Computed values

Compound & Symmetry & System & Functional & Remark & a$_{iso}$(²⁷Al) [MHz] & Axial hyperfine coupling constant b of ²⁷Al with A∥ = a + 2b [MHz] \\
\hline
aluminium nitride & - & C-for-N substitution, charge +1, spin 1, about C1 symmetry, nucleus: Al with 3 N at 1.84 to 1.87 Å and 1 C at 2.06 Å, 2.06 Å from the atom with the most spin & PBEsol on HSE06 geometries & the isotropic part lacks core polarization & -2.28 & 6.22 \\
θ-Al2O3 & C2/m & interstitial H, charge 0, spin 1/2, about Cs symmetry, nucleus: Al with 4 O at 1.76 to 1.82 Å and 1 H at 1.98 Å, 1.98 Å from the atom with the most spin, mean of 2 alike & r2SCAN on HSE06 geometries & this charge is never the stable one; the isotropic part lacks core polarization & 1.28 & 6.55 \\